Simulation summary

When perovskite-type SrHfO$_{3}$ ((110)-oriented film under -2% biaxial strain, Pnma phase, pseudocubic axes with a ≤ b, single domain, constant strain, T = 0 K) is calculated with GGA-PBEsol (remark: not checked against measurements), the ΔD/(ε$_{0}$ ΔE) normal to the film between E = ±1 MV/cm is 29.8, the electric-field-induced polarisation normal to the film plane at 1 MV/cm is 2.55 μC cm⁻² and the out-of-plane energy storage density at 1 MV/cm is 1.28 J/cm³.

We ran LDA on rutile-structured TiO$_{2}$ with 2 aluminum substituted for titanium and 1 missing oxygen atom per 8 formula units (film orientation: (001), biaxial strain: 0%, space group: Cm, configuration: lowest in energy found, axes: ideal rutile with a ≤ b, conditions: single domain, 0 K, fixed strain) (remark: the same calculation in r2SCAN+rVV10 missed its lab check; undoped rutile TiO2 comes out much too soft) and found that its ΔD/(ε$_{0}$ ΔE) normal to the film between E = ±1 MV/cm is 66.1, its induced polarization along the film normal at E = 1 MV/cm (stiffer bias polarity) is 5.56 μC cm⁻² and its energy-storage density W at 1 MV/cm normal to the film in the stiffer sense is 2.71 J/cm³.

When TiO$_{2}$ (rutile phase, 8-f.u. supercell, 4 Ti replaced with Ge) (T = 0 K, constant strain, monodomain, one unstressed quasi-random cell of Cm symmetry, axes as in the ideal rutile cell with a ≤ b) is calculated with LDA (remark: the same calculation in r2SCAN+rVV10 missed its lab check; seems to include a switch that may be irreversible; the cell is polar, so this may be a frozen ferroelectric's response; undoped rutile TiO2 comes out much too soft), the large-signal permittivity along b over ±1 MV/cm is 94.7, the induced dipole moment per unit volume along b at 1 MV/cm (dielectrically stiffer sense) is 3.64 μC cm⁻², the stored energy density U under an electric field of 1 MV/cm in the less polarizable sense along b is 1.77 J/cm³, the field-induced polarization at 1 MV/cm along b in the softer sense is 12.96 μC cm⁻² and the b-axis energy storage density (ESD) at 1 MV/cm in the softer sense is 1.80 J/cm³.

When anatase TiO$_{2}$ co-doped with 1 Zn and 2 Ta on Ti sites per 8 formula units (clamped single-domain crystal at 0 K, lowest-energy atomic arrangement found, optimized at zero stress, space group Cm, referred to ideal anatase axes a ≤ b) is calculated with r2SCAN+rVV10 with PBEsol's Born charges and ε∞ (remark: this method missed its lab check), the relative permittivity ε$_{r}$ in the a direction from the D–E chord between ±1 MV/cm is 64.4, the polarization change ΔP along a under an applied field of 1 MV/cm is 5.62 μC cm⁻² and the energy storage density (ESD) for a field of 1 MV/cm parallel to a is 2.61 J/cm³.

When (N, H) co-doped rutile TiO$_{2}$ (1 O-site N and 1 interstitial H in 8 f.u.) (Cm symmetry, lowest in energy of the configurations tested, zero-stress cell, axes as in ideal rutile (a ≤ b), single domain at constant strain and 0 K) is calculated with GGA-PBEsol (remark: the same calculation in r2SCAN+rVV10 missed its lab check; the cell is polar, so this may be a frozen ferroelectric's response; its symmetry isn't settled; undoped rutile TiO2 comes out much too soft), the c-axis large-signal dielectric constant κ for a ±1 MV/cm field swing is 331, the field-induced polarization at 1 MV/cm along the c axis is 29.25 μC cm⁻² and the ESD at 1 MV/cm along c is 13.24 J/cm³.

We ran GGA-PBEsol on the Ruddlesden-Popper phase Sr$_{2}$TiO$_{4}$ ((001) epilayer, in-plane strain -2%, space group I4/mmm, Ruddlesden-Popper prototype axes a ≤ b, monodomain, strain clamped, T = 0 K) (remark: the same calculation in r2SCAN+rVV10 missed its lab check) and found that its ΔD/(ε$_{0}$ ΔE) normal to the film between E = ±1 MV/cm is 23.2, its electric-field-induced polarisation normal to the film plane at 1 MV/cm is 1.96 μC cm⁻² and its out-of-plane energy storage density at 1 MV/cm is 0.98 J/cm³.

We ran r2SCAN+rVV10 with PBEsol's Born charges and ε∞ on rutile-structured TiO$_{2}$ with 2 lanthanum substituted for titanium and 1 missing oxygen atom per 8 formula units (lowest-energy ordering identified, epitaxial (001) film strained biaxially by 0%, P1, parent rutile axes with a ≤ b, single-domain state at T = 0 K, strain held fixed) (remark: this method missed its lab check; the rutile cell is partly reconstructed; undoped rutile TiO2 comes out much too soft) and found that its ΔD/(ε$_{0}$ ΔE) normal to the film between E = ±1 MV/cm is 24.9, its induced polarization along the film normal at E = 1 MV/cm (stiffer bias polarity) is 2.11 μC cm⁻² and its energy-storage density W at 1 MV/cm normal to the film in the stiffer sense is 1.05 J/cm³.

When rutile-structured TiO$_{2}$ with 2 aluminum substituted for titanium and 1 missing oxygen atom per 16 formula units (film orientation: (110), biaxial strain: +1%, space group: Cm, configuration: lowest in energy found, axes: ideal rutile with a ≤ b, conditions: single domain, 0 K, fixed strain) is calculated with LDA (remark: the same calculation in r2SCAN+rVV10 missed its lab check; the rutile cell can't hold a distortion that may lower it; for one orientation of the dopants; the cell is polar, so this may be a frozen ferroelectric's response; undoped rutile TiO2 comes out much too soft), the ΔD/(ε$_{0}$ ΔE) normal to the film between E = ±1 MV/cm is 63.3, the induced polarization along the film normal at E = 1 MV/cm (stiffer bias polarity) is 5.49 μC cm⁻² and the energy-storage density W at 1 MV/cm normal to the film in the stiffer sense is 2.70 J/cm³.